According to r²SCAN, Ni4Rh2Pt3 (C2/m) has a cell volume per atom of 13.1 Å3/atom.

According to r²SCAN+rVV10, Rb2UPuSe4 (P2/m) has a U magnetic moment of 2.58 μ_B and a Pu magnetic moment of 4.96 μ_B.

At the r²SCAN level, KRaBP2O8 (Cc) shows a V_zz(K) of 1.52 ×10²¹ V/m², a quadrupole asymmetry parameter for potassium of 0.72, an unsigned quadrupole coupling constant (QCC) of K of 2.22 MHz, a highest K NQR frequency of 1.20 MHz, a V_zz(Ra) of 24.1 ×10²¹ V/m² and a quadrupole asymmetry parameter for radium of 0.57.

At the HSE06 level, YCoF5 (C2/c) shows a theoretical band gap of 5.13 eV.

At the HSE06 level, C14H11N3O2 (P-1) shows a theoretical smallest direct gap of 2.96 eV and a theoretical E_g (with SOC) of 2.94 eV.

At the r²SCAN level, Ca2Ni3Rh (R-3m) shows a Ni magnetic moment of 0.15 μ_B and a Rh magnetic moment of 0.05 μ_B.

According to r²SCAN, strontium carbide (Immm) has an energy above the convex hull of 16 meV per atom, an atomization energy per atom of 5.81 eV atom⁻¹ and a density of 3.16 g/cm^3. Experiment gives SrC2 (I4/mmm) a density of 3.19 g/cm³ (pycnometry).

At the r²SCAN level, Y8C3OSe4 (R-3m) shows a mean atoms-in-molecules (AIM) basin volume for Y of 14.8 Å^3, a mean atoms-in-molecules (AIM) basin volume for C of 21.2 Å^3, a mean atoms-in-molecules (AIM) basin volume for O of 16.5 Å^3 and a mean atoms-in-molecules (AIM) basin volume for Se of 29.3 Å^3.

At the r²SCAN level, Sc4RuAl (F-43m) shows a Sc 3d PDOS per atom integrated over occupied states of 1.8, a centroid of the occupied Sc 3d PDOS (E_F = 0) of -1.42 eV, a Ru 4d PDOS per atom integrated over occupied states of 7.7, a centroid of the occupied Ru 4d PDOS (E_F = 0) of -2.15 eV, an Al 3p PDOS per atom integrated over occupied states of 2.6 and a centroid of the occupied Al 3p PDOS (E_F = 0) of -2.32 eV.

According to r²SCAN, BaLa2Ni9 (R-3m) has a formation energy of -0.10 eV atom⁻¹.

At the r²SCAN level, CeYO2Te (I4mm) shows a Ce 5d PDOS per atom integrated over occupied states of 1.4, an occupied Ce 5d band center relative to the valence band maximum of -4.95 eV, a Ce 4f PDOS per atom integrated over occupied states of 1.2, an occupied Ce 4f band center relative to the valence band maximum of -0.56 eV, an Y 4d PDOS per atom integrated over occupied states of 1.3 and an occupied Y 4d band center relative to the valence band maximum of -4.96 eV.

According to r²SCAN, CaRh4As2 (P4_2/mnm) has a calcium 3d density of states at the Fermi energy per eV per calcium atom of 0.17, a rhodium 4d density of states at the Fermi energy per eV per rhodium atom of 0.67, an arsenic 4s density of states at the Fermi energy per eV per arsenic atom of 0.048 and an arsenic 4p density of states at the Fermi energy per eV per arsenic atom of 0.21.

According to r²SCAN, La2BiF11 (Ibam) has a La 5d PDOS per atom integrated over occupied states of 0.9, an occupied La 5d band center relative to the valence band maximum of -2.09 eV, a La 4f PDOS per atom integrated over occupied states of 0.2, an occupied La 4f band center relative to the valence band maximum of -1.32 eV, a Bi 6s PDOS per atom integrated over occupied states of 1.0 and an occupied Bi 6s band center relative to the valence band maximum of -8.41 eV.

According to r²SCAN, Sr3In2Ga4 (C2/m) has an unscreened Drude plasma energy of 3.67 eV, a lowest of the three principal unscreened plasma energies of 2.76 eV, a ħω of the lowest plasmon of 11.27 eV, a plasmonic quality factor −ε_1/ε_2 at 633 nm of 0.17, a solar-weighted absorptance of an optically thick sample of 52 % and a daylight transmittance of a 10 nm film of 38 %.

According to r²SCAN, Ti6AlSb (Amm2) (remark: metallic, and in good metals electrons carry most of the heat) has a bulk-to-shear modulus ratio of 2.20, a longitudinal sound velocity of 6.06 km s⁻¹, a transverse acoustic velocity of 3.22 km s⁻¹, a v_m of 3.60 km s⁻¹, a Θ_D of 415 K and a glass limit of κ_lat of 1.0 W/(m K).

At the r²SCAN level, Pt3Zn2Al (P-3m1) shows a Pt–Al nearest-neighbor distance of 2.62 angstrom and a Pt–Zn nearest-neighbor distance of 2.62 angstrom.

At the r²SCAN level, LaMg2H7 (P4_12_12) shows a CBM effective mass of 1.30 m_e.

At the r²SCAN+rVV10 level, RuBrF3 (Cmmm) shows a mean atomic spin moment of ruthenium including its induced spin density of 2 μ_B.

According to r²SCAN, Ca2AgGaN (P2_1/m) has an Ag 4d PDOS per atom integrated over occupied states of 9.9, a centroid of the occupied Ag 4d PDOS (E_F = 0) of -4.83 eV, a Ga 4s PDOS per atom integrated over occupied states of 1.2, a centroid of the occupied Ga 4s PDOS (E_F = 0) of -6.13 eV, a Ga 4p PDOS per atom integrated over occupied states of 2.0 and a centroid of the occupied Ga 4p PDOS (E_F = 0) of -3.33 eV.

At the r²SCAN+rVV10 level, the 119Sn Mössbauer spectrum of C12H32N2O20P4Sn6 (P-1) shows a ⟨δ⟩ relative to CaSnO3 or SnO2 of 3.08 mm/s.

At the r²SCAN+rVV10 level, FrLiTe (P4/nmm) shows a m* of holes parallel to the (001) plane of 0.84 m_e and an effective mass of holes in the c direction of 3.7 m_e.

According to r²SCAN, Sc2ZnN (Cmcm) has a mean interband ε″ (800–2500 nm) of 25.

At the r²SCAN+U level, Sr3CaV4O12 (P2/m) shows a mean atoms-in-molecules (AIM) basin volume for Sr of 15.0 Å^3, a mean atoms-in-molecules (AIM) basin volume for Ca of 11.8 Å^3, a mean atoms-in-molecules (AIM) basin volume for V of 6.7 Å^3 and a mean atoms-in-molecules (AIM) basin volume for O of 12.0 Å^3.

According to r²SCAN+rVV10 shifted to the HSE06 gap, La2AgGaSe5 (Cmc2_1) has a refractive index in the long-wavelength limit of 2.89, a high-frequency dielectric constant of 8.35, an index of refraction at 589 nm of 3.28, an optical anisotropy Δn in the long-wavelength limit of 0.062, a Δn(589 nm) of 0.055 and a direct absorption onset at α = 1 μm⁻¹ of 1.76 eV.